Simulation summary

Within r²SCAN, orthorhombic In6 Ni2 Ru1 Te1 [Fmm2] is found to have an energy of formation of -0.15 eV/atom.

γ-magnesium silver antimonide was studied in r2SCAN+rVV10, where its net moment equals 0.00 μB/atom.

Within DD-RSH-CAM with spin-orbit coupling, cubic Al4 As3 Sb1 [P-43m] is found to have a calculated excess of the least direct gap over the band gap by DD-RSH-CAM of 0.00 eV.

monoclinic Ge1 La4 N3 [P21/m] was studied in r²SCAN, where its volume equals 21.2 Å³/atom.

tetragonal Cd1 Mg1 Te2 [I-42d] was studied in r2SCAN+rVV10, where its density equals 4.79 g/cm³, its energy above competing phases equals 3 meV/atom and its cohesive energy equals 2.81 eV/atom.

the hexagonal N4 Sc5 Zr1 (0001) surface [P63/mmc] was studied in r2SCAN+rVV10, where its surface energy equals 1.97 J/m2.

BiICl4 [C2/c] was studied in r2SCAN+D4, where its net moment equals 0.00 μB/atom.

rhombohedral Se14 Ta10 Te5 [R3] was studied in r2SCAN+rVV10 (remark: the magnetic order is undecided), where its largest atomic moment equals 0.38 μB, its magnetisation equals 0.00 T, its size of the spin polarisation at Fermi level equals 5 % and its lead of parallel spins over the best other order equals -4 meV per magnetic atom.

Within r²SCAN, the triclinic Al3 As1 Ca11 Ga8 Mg1 N36 Si12 (100) surface [P1] is found to have a surface energy of 1.73 J/m2.

Within r²SCAN, orthorhombic Ge3 Y2 [Fmmm] is found to have a bulk modulus of 76 GPa.

trigonal Hf6 N9 Ra2 [P-31m] was studied in r²SCAN, where its shear modulus equals 88 GPa and its Young's modulus equals 221 GPa.

Within HSE06, Ga2GeO5 [Pbam] is found to have a density of 5.24 g/cm³ and an energy above competing phases of 91 meV/atom. In the lab, Ga2GeO5 (Pnnm) shows a density of 4.98 g/cm³.

Within the study of adsorption in HSE06+D4 (starting from r2SCAN+rVV10's structures), a (201)-oriented surface of downeyite (selenium dioxide) (slab: large) is found to have an adsorption energy of H by HSE06+D4 of -0.61 eV.

V2W7N10 [Pmm2] was studied in r²SCAN, where its energy of formation equals -0.59 eV/atom.

hexagonal B2 Ni7 Sc3 [P63/mmc] was studied in GGA-PBEsol, where its energy of formation equals -0.59 eV/atom.

Within r²SCAN, the tetragonal Cu1 Li2 P1 Se4 (112) surface [I-4] is found to have a surface energy of 0.36 J/m2.